* bixbyite indium sesquioxide, manganese replacing indium, C2 In site, charge state +1, 3 unpaired e⁻: r²SCAN on-site force constant of Mn (softest direction) 19.3 eV/Å², on-site force constant of Mn (intermediate direction) 20.7 eV/Å², on-site force constant of Mn (stiffest direction) 22.0 eV/Å²